Calculated properties

We ran PBE+D3 on Ge1 S4 Si1 (space group I-4) and found that its hole mass (harmonic mean over directions) is 1.262 m_e.
We ran PBE on C1 Ge1 Si2 (space group Pmm2) and found that its formation energy is 0.4 eV/atom.
When C3 Hf2 N1 Zr2 (space group R-3m) ((0001) biaxial strain, ε = +1.2%) is calculated with r2SCAN, the density of states within about 0.2 eV of the Fermi level is 0.154 states/eV per atom.
When GaAl6P7 (space group R3m) is calculated with HSE06, the calculated band gap is 2.2 eV.
We ran rev-vdW-DF2 on H4 Mg3 O5 (space group P-3m1) and found that its formation energy is -2.0 eV/atom.
When B1 RbBr is calculated with AM05, the calculated band gap is 4.3 eV. In the lab, RbBr (Fm-3m) shows a band gap of 7.7 eV (single crystal).
We ran PBE on 2H-AlN (-4.5% biaxial strain parallel to (11-20), zero out-of-plane strain) and found that its energy relative to the unstrained cell is 66.68 meV/atom and its mean in-plane stress, positive in tension is -23.86 GPa.
When La5 O9 Y1 (space group P3m1) ((11-20) biaxial strain, ε = -1.5%) is calculated with PBE, the strain normal to the (11-20) plane is 1.592 %.